Calculated properties

At the r²SCAN level, Zr2SiSb3 (space group P21/m) shows a D_calc of 7.09 g/cc, a signed distance to the hull of all other phases (positive above) of 40 meV/atom, a cohesive energy E_c of 4.55 eV atom⁻¹ and a DOS(E_F) of 0.27 per eV per atom.